crystal	symmetry	system	theory	formation energy [eV/atom]
Ca3Cu2Pb2As4	P-3m1	-	r2SCAN	-0.82
MnFeGe	P-3m1	-	r2SCAN	-0.06
YPd4In6	P-6m2	non-spin-polarized	r2SCAN	-0.57
Sr8LuMn15Sb16	Cm	-	r²SCAN+rVV10	-0.67
ZrCu4Si2	P42/mnm	-	r2SCAN	-0.39
Ca5VO6	C2/m	-	r2SCAN	-3.03
Fe3CoB4	Pm	-	r2SCAN	-0.24
Sr2HoSbO6	Fm-3m	-	r2SCAN	-2.92